Computed values

Formula; Space group; Method; Result
Ca2Hf3O8; #12; PBE0, of the electrons alone, at long wavelengths; "birefringence δ 0.166; refractive index n 1.841"
Bi4SeS2; R-3m; r2SCAN+D4; formation energy -0.3 eV atom⁻¹